Task: estimate the PBE+U result for KLiMn3O6 (C2) (external pressure of 8 GPa).
Answer: electron effective mass m* 2.07 m0

Q: What does r2SCAN meta-GGA give for cubic perovskite cesium cadmium fluoride (Pm-3m)?
A: The electron effective mass m* is 0.42 m0.

Task: estimate the optB86b-vdW result for BaMgOTe (R3m).
Answer: electron effective mass m* 0.23 m0

Task: estimate the DFT (PBE) result for cubic cesium antimonide (uniaxially strained by -3% along [110], zero transverse strain).
Answer: electron effective mass m* 0.16 m0

Task: estimate the r2SCAN meta-GGA result for LiLa2FeO6 (R-3) (under biaxial strain of -2.4% in the (0001) plane).
Answer: electron effective mass m* 1.37 m0

Q: What does DFT (PBE) give for Sr2ScTaO6 (P4/mmm) (remark: doubtful)?
A: The electron effective mass m* is 0.45 m0.

Task: estimate the DFT (PBEsol) result for SrHfO3 (strontium hafnate) (P4mm).
Answer: electron effective mass m* 0.56 m0

Q: What does mBJ give for YLuO3 (P-3m1) (at the lattice parameters of LaLuO3)?
A: The electron effective mass m* is 1.06 m0.

Task: estimate the DFT (PBEsol) result for CuZn2ScS4 (I-42m).
Answer: electron effective mass m* 0.71 m0

Task: estimate the DFT (PBEsol) result for MgZnSc4O8 (F-43m) (+2.4% uniaxial strain along [001], other dimensions held).
Answer: electron effective mass m* 0.53 m0

Q: What does DFT-LDA give for In2Ga6Se5S3 (P3m1) (+1.6% uniaxial strain along [11-20])?
A: The electron effective mass m* is 0.10 m0.

Q: What does DFT (PBEsol) give for ordered SnS1.25Se0.75 (Cm) (under biaxial strain of -1.5% in the (100) plane) (remark: doubtful: the gap is so narrow that the bands may be inverted)?
A: The electron effective mass m* is 0.35 m0.